We ran DD-RSH-CAM on substitutional Br on the As site in cubic ordered Ga0.875Al0.125As (F-43m) (an ordered alloy, on the 16e site with 4 Ga neighbours at a mean 2.46 Å) (remark: spin-orbit coupling matters here, and is left out; a less sure level; may be too deep) and found that its (+2/+1) thermodynamic transition level above the valence band edge is 1.36 eV and its (+2/+1) thermodynamic transition level below the conduction band edge is 0.35 eV.

When a Zn atom (bonded to 4 O; to 5 O without the defect; 2.35 Å from the defect) at an O vacancy (charge +2; the missing O was bonded to 3 Ga and 1 Zn; nearest metals Ga at 2.1 Å, Ga at 2.3 Å, Ga at 2.3 Å, Zn at 2.4 Å and Ga at 3.0 Å) in amorphous indium gallium zinc oxide with an atomic ratio of In:Ga:Zn = 1:3:2 is calculated with r²SCAN (remark: such values missed their lab check; a learned potential made the glass), the QCC C_Q for Zn-67 is 18.8 MHz and the η (EFG) is 0.72.

When Al on the Si site next to P on the Si site (AlSi–PSi) in O4 Si1 Zr1 (I4<sub>1</sub>/amd) (charge +1, spin 1/2, about Cs symmetry, nucleus: Zr with 8 O at 2.07 to 2.30 Å, 2.23 Å from the atom with the most spin) is calculated with DD-PBE0 on HSE06 geometries, the e²qQ/h (⁹¹Zr) is 16.3 MHz and the integrated spin magnetization in the atom's Voronoi volume is -0.009 electrons.

We ran HSE06 ΔSCF on r²SCAN geometries on an O atom (neighbours Ga at 1.84 Å (which has 4 O), Zn at 2.04 Å (5 O), In at 2.15 Å (5 O), In at 2.50 Å (5 O); 2.38 Å from the defect) at an O vacancy with one H 4.3 Å away (charge +1; as H on metal; the missing O was bonded to 3 Ga and 1 Zn; the metals nearest to the vacant site are Ga at 2.1 Å, Zn at 2.2 Å, Ga at 2.4 Å, Ga at 2.5 Å and Ga at 3.1 Å) in amorphous InGaZnO<sub>4</sub> with a low mass density of 5.53 g cm⁻³ (remark: not checked against measurements; a learned potential made the glass; the structure isn't a minimum in HSE06; without the cell's charged background, about 0.2 eV higher per unit of positive charge) and found that its O 1s core-level shift (CLS) from the mean O binding energy in the pristine film is 0.37 eV.

We ran r²SCAN with half a core hole on an O atom (neighbours Ga at 1.87 Å (which has 4 O), In at 2.09 Å (5 O), In at 2.21 Å (7 O), Zn at 2.44 Å (5 O)) in amorphous indium gallium zinc oxide with an atomic ratio of In:Ga:Zn = 1:1:2 (defect-free, melt-quenched sample 5, broadened by 1 eV, energy scale aligned to the experimental peak of ZnO) (remark: such values missed their lab check; a learned potential made the glass) and found that its leading-edge position of the O K-edge XAS at σ<sub>abs</sub> = 0.25 Mb is 531.19 eV, its centroid energy of the O K-edge absorption spectrum between 528 and 548 eV is 538.79 eV, its location of the 1st of 2 maxima in the O K-edge absorption cross-section is 532.7 eV and its energy of the 2nd of 2 peaks in the O K-edge XANES is 538.2 eV.

We ran r²SCAN on r²SCAN+rVV10 geometries on the adsorbed product of the step SiH2Cl* → SiH2* + Cl* (earlier: SiH2Cl2 dissociates at its bond to Cl) on adsorbate-free Ta(110) (areal coverage of 0.81 per square nanometer) (remark: the product may have lower forms) and found that its Φ (with adsorbate) is 4.60 eV.

We ran r²SCAN on Ge on Al's site next to Si on Al's site in alpha-Al2O3 (R-3c) (charge -2, C3 symmetry) and found that its mean separation of the defect's silicon atom from 3 neighbouring oxygen atoms is 1.631 Å and its net μ<sub>spin</sub> is 0 Bohr magnetons.

When Ca interstitial in a-In<sub>2</sub>O<sub>3</sub> (total charge +2, sample mean over the set of cells) is calculated with r²SCAN+rVV10 on r²SCAN geometries (remark: not checked against measurements; a learned potential made the glass), the migration barrier over 10 Å from the lowest-energy site is 2.75 eV.

When the gas-phase protolysis SiHCl2I + HI → SiHClI2 + HCl is calculated with ωB97X-D3(BJ), the length of the newly formed Si–I bond in the first product is 2.40 Å, the Mayer bond order between the newly bonded Si and I atoms in the first product is 1.21, the q_Si (Hirshfeld, product 1) is 0.25 e, the r_H–Cl (new bond in product 2) is 1.28 Å and the Mayer bond index for the H-Cl bond formed in the second product is 0.99.

We ran r²SCAN+rVV10 on SiMe2(NMe2)2 adsorbed on bare Pt(111) (intact molecule, surface coverage 0.94 nm^-2) and found that its total Bader charge summed over the adsorbate atoms, net of nuclear charge is 0.39 e and its adsorbate-induced work function change is -2.28 eV.

We ran r²SCAN+rVV10 on rescaled r²SCAN geometries on interstitial N in Au (Fm-3m) (most stable site, N next to 4 Au, N taken from N2 gas) (remark: the same calculation in r2SCAN missed its lab check on heats of solution) and found that its heat of solution without zero-point correction is 3.78 eV and its solution energy E<sub>sol</sub> with r²SCAN ZPE is 3.79 eV.

When the removal of one surface atom as H2O(g) on rearranged form of α-cristobalite SiO2(101) with NH2, after adsorbing 0.6 HF per nm² (1.63 nm² cell) is calculated with r²SCAN+rVV10 (remark: not checked against measurements; an upper bound; the surface is metastable, as it has a lower form), the E<sub>removal</sub> (easiest site found, any ligands from the surface) is 4.28 eV.

We ran HISS on Co on Al's site in wurtzite AlN (P63mc) (net spin 3 μB at charge -1 and 2 μB at charge -2) (remark: this method missed its lab check) and found that its (-1/-2) thermodynamic transition level above the valence band edge is 6.07 eV and its (-1/-2) thermodynamic transition level below the conduction band edge is 0.54 eV.

We ran r²SCAN molecular dynamics on the recoil ejection of MoCl from the surface of Cl-substituted monolayer MoS<sub>2</sub> (2.9 Cl per nm² on S sites) (outward-normal kick to the whole MoCl group incl. shared ligands, 4 Mo-S, 1 Mo-Cl and 2 Cl-Mo bonds to the surface, Mo 1.90 Å below the highest atom, 1.40 nm² cell, 0 K, one trajectory, 14.76 eV recoil, departing fragment = kicked atoms plus ligands that stayed on them, minus any that broke away) and found that its height of the departing fragment above its starting position at 12.87 fs is 0.58 Å, its height of the departing fragment above its starting position at 25.24 fs is 1.04 Å, its height of the departing fragment above its starting position at 40.58 fs is 1.51 Å, its height of the departing fragment above its starting position at 60.83 fs is 2.06 Å, its height of the departing fragment above its starting position at 78.66 fs is 2.52 Å and its height of the departing fragment above its starting position at 100.09 fs is 3.03 Å.

When Ag interstitial in a-HfO<sub>2</sub> (total charge 0, sample mean over the set of cells) is calculated with r²SCAN (remark: not checked against measurements; a learned potential made the glass; a lower path may be missing; charge or spin leaves the guest in some cells; may be too low, as a lower state was found), the migration barrier over 10 Å from the lowest-energy site is 2.80 eV.

When S on Si's site with added H near the interface of HfO2/SiO2 on Si0.75Ge0.25(001) strained to Si (2.5 Å into the Si0.75Ge0.25 from interface 1, the upper (001) face of Si0.75Ge0.25 against SiO2) is calculated with HSE06 (remark: one site in one model), the net spin polarization N↑ − N↓ in charge state -1 is 0.00 Bohr magnetons.

When an O atom (bonded to 3 In and 1 Zn; 3.53 Å from the defect) at an O vacancy holding two H (charge 0; as two H on metals; the missing O was bonded to 2 In and 1 Ga; nearest metals In at 1.8 Å, In at 2.1 Å, Ga at 2.9 Å, In at 3.2 Å and In at 3.5 Å) in amorphous indium gallium zinc oxide with an atomic ratio of In:Ga:Zn = 10:1:1 is calculated with r²SCAN (remark: such values missed their lab check; a learned potential made the glass), the ¹⁷O quadrupolar coupling constant C_Q is -4.80 MHz and the η (EFG) is 0.28.

We ran r²SCAN+rVV10//rev-vdW-DF2 on F adatom layer on RuAl(110) terminated by both Al and Ru atoms (slab cell with a surface area of 1.01 nm²) (remark: not checked against measurements; at best metastable in rev-vdW-DF2; the slab's lower magnetic state isn't used) and found that its ΔE<sub>f</sub> per adsorbate at 11.8 nm^-2 vs. F<sub>2</sub>(g), mean is -3.76 eV.

When the second intermediate in the aqueous cleavage of the Ge-N bond of GeF3-NHGe(OH)3 (a cluster model of the oxidised surface of a nitride of Ge) by OH⁻ (3 further explicit waters, etchant at 1 mol/L, associative path; at this point: adduct) is calculated with B3LYP-D4/C-PCM, the Ge–N(leaving group) distance is 1.842 Å, the length of the new Ge-O bond is 1.801 Å and the angle between the newly formed bond and the leaving-group bond is 121 °.

We ran r²SCAN on HSE06 geometries on Si on the Hf site next to W on the Hf site (SiHf–WHf) in ordered Hf<sub>0.5</sub>Zr<sub>0.5</sub>O<sub>2</sub> (Pc) (polar orthorhombic phase, Hf and Zr in alternate (001) planes, charge +1, spin 1/2, about C1 symmetry, nucleus: O with 1 W at 1.97 Å, 1 Hf at 2.18 Å and 1 Zr at 2.22 Å, 1.97 Å from the atom with the most spin) (remark: in a test radical the isotropic part was over 25% off the all-electron value) and found that its a<sub>iso</sub>(¹⁷O) is -4.86 MHz and its uniaxial hyperfine constant b of the oxygen-17 nucleus (A∥ = a + 2b) is -7.77 MHz.

We ran r²SCAN on a substitutional W atom (WNb) in bcc Nb (remark: the same calculation in PBEsol missed its lab check) and found that its principal value of the isotropic elastic dipole tensor, P (positive = expansive) is -2.8 eV.

We ran r²SCAN on a Ga atom (neighbours O at 1.78, 1.79 and 1.83 Å; H at 1.70 Å; nearest metal Ga at 2.90 Å; 1.7 Å from the defect) at an O vacancy holding one H (charge +1; as H on metal; the missing O was bonded to 2 Ga and 1 Zn; nearest metals Ga at 2.0 Å, Ga at 2.0 Å, Zn at 2.6 Å, Ga at 3.1 Å and Ga at 3.3 Å) in amorphous Ga-Zn oxide (Ga:Zn = 5:1) (remark: such values missed their lab check; a learned potential made the glass) and found that its ⁷¹Ga C_Q is 23.7 MHz and its η (EFG) is 0.19.

When the third transition state in the aqueous cleavage of the Ge-Ge bond of Ge(OGeH3)2(GeH3)-GeH3 (a cluster model of germanium under its native oxide) by HF2⁻ (3 further explicit waters, etchant at 1 mol/L, direct path with no adduct; at this point: H transfer) is calculated with B3LYP-D4/C-PCM, the Ge–Ge distance to the leaving group is 4.992 Å and the magnitude of the imaginary wavenumber is 805 cm^-1.

We ran r²SCAN on diffusion of the interstitial B along the (211) twin boundary in θ-CuAl2 (remark: not checked against measurements) and found that its energy barrier to migration along [01-1] is 1.34 eV, its migration barrier in the plane, perpendicular to [01-1] is 1.34 eV, its minimum migration barrier over directions, relative to the bulk value is 1.06 eV and its migration barrier in the easiest direction minus the bulk's, plus the segregation energy is 0.44 eV.